a-HfO2 surface covered with fluorine at 6.7 atoms/nm², reaction HfCl4 → HfCl3* + Cl* at a full inhibitor layer of aniline (bound by aniline → aniline*; 3.3 per nm²), less one molecule per cell,, slab cell with a surface area of 1.19 nm² / ωB97M-V//r2SCAN+rVV10 (remark: not checked against measurements; in the adsorbed product the ligand only bridges to the surface; one patch of a glass that a learned potential made; the slab has a lower form) / E(adsorbed products) − E(separated reactants): -2.06 eV
clean TiN(100), reaction Mo(CO)6 → Mo(CO)5* + CO* at a full inhibitor layer of pyridine (bound by pyridine → C5H4N* + ½ H2; 4.5 per nm²), less one molecule per cell,, slab cell with a surface area of 1.78 nm² / optB88-vdW//r2SCAN+rVV10 (remark: not checked against measurements) / transition-state energy relative to the separated reactants: 0.51 eV / shift of the transition-state energy by the inhibitor, inhibited less uninhibited surface, each at its best site: 1.33 eV / E(adsorbed products) − E(separated reactants): -0.32 eV
(101) face of α-cristobalite (SiO2) bearing 4.9 single silanol groups per square nanometer, reaction O-[C3H9Si]* + MoCl5 → O-MoCl4* + [C3H9Si]Cl at a full inhibitor layer of (dimethylamino)trimethylsilane (bound by SiMe3(NMe2) + H* → SiC3H9* + C2H7N; 2.5 per nm²), less one molecule per cell,, slab cell with a surface area of 1.63 nm² / optB88-vdW//r2SCAN+rVV10 (remark: not checked against measurements; an unconfirmed saddle) / transition-state energy relative to the separated reactants: 1.76 eV / ΔE‡ (from the adsorbed state): 2.73 eV
clean W(110), SiH3(NSi2H6) adsorbed on a full inhibitor layer of aniline (bound by aniline → C6H6N* + ½ H2; 2.7 per nm²), slab cell with a surface area of 1.48 nm² / rev-vdW-DF2//r2SCAN+rVV10 (remark: not checked against measurements; it binds more strongly between the inhibitors) / molecular adsorption energy (negative if bound): -0.61 eV
clean Ru(0001), full inhibitor layer of octylphosphonic acid (bound by OctPO3H2 → PC8H18O3* + ½ H2), 5.7 molecules per nm² in a 1.57 nm² surface cell / r2SCAN+rVV10 (remark: some protons have moved) / work function φ: 2.75 eV